rhombohedral Bi3Te4 (space group R-3m, #166)
functional: r2SCAN+D4+SOC
remark: doubtful
DOS within ~0.2 eV of EF: 0.414 states/eV per atom

hexagonal ZrAuGa(11-20) slab (space group P-6m2, #187), 8.7 Å thick
functional: r2SCAN-L
DOS within ~0.2 eV of EF: 0.775 states/eV per atom

trigonal MnCu3Al6(11-20) slab (space group P3m1, #156), 4.1 Å thick
functional: HSE06
remark: doubtful
DOS within ~0.2 eV of EF: 0.261 states/eV per atom

Ca4Al2N, (110) slab, roughly 8 angstroms thick, using the ordered phase's crystallographic axes, outermost calcium atoms replaced by strontium
functional: PBEsol
DOS within ~0.2 eV of EF: 0.482 states/eV per atom

tetragonal Sc4CNO2(100) slab (space group I4/mmm, #139), 9.0 Å thick
functional: HISS
DOS within ~0.2 eV of EF: 0.143 states/eV per atom

Hf4RuZn3 (space group P4/mmm)
functional: LDA
DOS within ~0.2 eV of EF: 0.395 states/eV per atom

tetragonal W5Mo4(101) slab (space group I4/mmm, #139), 11.9 Å thick
functional: r2SCAN
DOS within ~0.2 eV of EF: 0.725 states/eV per atom

monoclinic Y3CoTe(110) slab (space group P21/m, #11), 13.8 Å thick
functional: LDA
DOS within ~0.2 eV of EF: 0.958 states/eV per atom

Pt3Bi4Te2 (space group P31m), (10-10) surface, 6.1 Å film
functional: r2SCAN
DOS within ~0.2 eV of EF: 0.474 states/eV per atom

Sc2ZrIn, (100) film, about 13 Å thick ({110} on the underlying tetragonal axes), with Li for the outermost Sc
functional: r2SCAN
DOS within ~0.2 eV of EF: 1.369 states/eV per atom

trigonal HfZrBiSb(11-20) slab (space group P-3m1, #164), 10.3 Å thick
functional: PBEsol
DOS within ~0.2 eV of EF: 0.679 states/eV per atom

tetragonal TaW4Mo4 (space group I4/mmm, #139)
functional: HSE06
DOS within ~0.2 eV of EF: 0.358 states/eV per atom